{"formula": "CdHg₂S₃", "sg": "I4̄m2", "case": "neutral interstitial S, supercell size: 30 atoms, reference: pure elements", "xc": "PET-OMat-S (machine-learned potential)", "formation energy [eV]": 1.25}
{"formula": "Sc₄AsSe₄(110) surface", "sg": "I4/m", "case": "film thickness 18.0 Å", "xc": "GAM", "surface energy [J/m²]": 0.64}
{"formula": "La₃IrIn₃Sn₂", "sg": "P6̄2m", "case": "Y atom occupying a La lattice site, 11.1% Y doping", "xc": "DFT-r2SCAN", "density of states within about 0.4 eV of the Fermi level [states/eV per atom]": 0.358}
{"formula": "Na₅H₄F", "sg": "C2/m", "xc": "MS-B86bl", "mean electron effective mass [electron masses]": 0.57}
{"formula": "CoNiCu3", "case": "(11-20) film, about 7 Å thick", "xc": "DFT-PBEsol", "density of states within about 0.2 eV of the Fermi level [states/eV per atom]": 0.867, "spin polarisation near the Fermi level [%]": -50.76, "largest spin moment on one atom [μB]": 1.786}
{"formula": "PdIn", "sg": "Pm3̄m", "case": "Sc atom occupying an In lattice site, 1/16 substitution", "xc": "BEEF-vdW", "substitution energy [eV]": -1.31}
{"formula": "CoCu3", "sg": "P-6m2", "case": "(11-20) surface, 5.0 Å film", "xc": "MACE-MPA-0 (machine-learned potential)", "surface energy [J/m²]": 1.68}
{"formula": "MnCo3PtNi3", "sg": "Pmm2", "case": "Fe substituting for Pt, 1 in 4", "xc": "DFT-PBEsol", "density of states within about 0.4 eV of the Fermi level [states/eV per atom]": 1.307, "spin polarisation near the Fermi level [%]": -19.99, "net spin moment of the cell [μB]": 40.76, "largest spin moment on one atom [μB]": 2.795}